Simulation summary

| compound | symmetry | system | theory | remark | result |
|---|---|---|---|---|---|
| (110) Fe₂AlSi surface | P4/mmm, no. 123 | 11.8 Å thick | DFT-LDA | doubtful: it includes the strain energy of another functional's geometry | surface formation energy 2.86 J m⁻² |
| Mn2Zn5 | - | (001) film, about 10 Å thick ({11-23} on the underlying hexagonal axes), with Ni for the outermost Mn | r2SCAN meta-GGA | - | net magnetic moment μ 0.72 Bohr magnetons per atom |
| CdZn₃S₃Se | P3m1, no. 156 | Mg at the Cd position (Mg_{Cd}) (next to 4 S), 1 out of 8 | r2SCAN meta-GGA | - | substitution energy E_sub -1.77 eV |
| Mg₃Ir₂Ag | - | (110)-oriented film, film thickness ~11 Å, plane indexed on the ordered lattice, Au replacing the outermost Ag atoms | DFT (PBEsol) | - | average nearest-neighbour interatomic distance 2.665 Å; distance between the outermost atomic planes 9.262 Å; distance from a substituent to the closest unsubstituted atom of the slab 2.731 Å |
| Al₄CN₂O | I4̄2m, no. 121 | neutral missing O atom (V_{O}), 40 atoms/cell | DD-RSH-CAM | - | calculated widest DOS gap near the Fermi level EF 3.246 eV; calculated electronic gap between occupied and empty levels 3.246 eV |
| Pb₃Cd₃S₅Se | P1, no. 1 | neutral missing Cd atom (V_{Cd}) (site 2 of 3), relative to the pure elements, supercell of 24 atoms | r2SCAN meta-GGA | - | formation enthalpy 2.54 eV |
| Ti₂Al | I4/mmm, no. 139 | Pb at the Al position (Pb_{Al}), 1 out of 9 | HSE06 hybrid DFT | - | substitution energy E_sub 1.12 eV |
| Ge8SiC | Imm2 | - | DFT (PBEsol) | - | DOS within ~0.4 eV of EF 0.112 states/eV per atom |
| CuGeAsS | R3m, no. 160 | - | optB86b-vdW | - | DOS within ~0.2 eV of EF 0.076 states/eV per atom |
| (010) Hf₂NbWC₄ surface | C2/m, no. 12 | 7.9 Å thick | TASK | - | DOS within ~0.2 eV of EF 0.316 states/eV per atom |
| (110) Mg₃BN₃ surface | P4/mmm, no. 123 | 6.5 Å thick | PET-MAD-S 1.6 (machine-learned potential) | - | surface formation energy 0.86 J m⁻² |
| (010) Ba₂Cu₃O₅ surface | Immm, no. 71 | 7.9 Å thick | HISS | - | DOS within ~0.2 eV of EF 0.264 states/eV per atom |